Calculated properties

At the LAK on r2SCAN geometries level, an In atom (bonded to 6 O; 2.65 Å from the defect) at interstitial H (charge -1; as a hydroxyl; nearest metals In at 2.4 Å, In at 2.5 Å, In at 2.6 Å, In at 2.9 Å and In at 3.1 Å) in amorphous In-Ga-Zn oxide (In:Ga:Zn = 10:1:1) (remark: such values missed their lab check, which had only other elements; a learned potential made the glass; it may ionize in a larger cell; metals trap two of the electrons, and in HSE06 such forms are almost never as stable as charge +1) shows a ¹¹⁵In NMR quadrupolar coupling parameter C_Q of 176 MHz.
At the CCSD(T) with measured sublimation enthalpies level, the reaction 3 Al(CH3)3(g) + 1/2 [RhCl3]2(g) + 3/2 H2(g) → Rh(s) + 3 Al(CH3)2Cl(g) + 3 CH4(g) shows a ΔH_298K for the reaction of -7.91 eV.
According to DFT-HSE06, Co substituting for Si in 3C-SiC (in its lowest form at each charge) (remark: the spin is unsure; it may have changed its form; not checked against measurements) has a defect level E(0/-1) − Ev in the most stable orientation, uniaxially stressed along [110] to +1% strain of 1.293 eV.
According to transition-state theory on ωB97M-V//PBE0-D3(BJ) with Lindemann falloff, the gas-phase reaction Al(C2H5)2(EtCp) → AlH(C2H5)(EtCp) + C2H4 (remark: this method missed its lab check on main-group rates) has a log10 of the rate constant in s⁻¹ at 300 °C in 100 Pa of N2 of -2.2.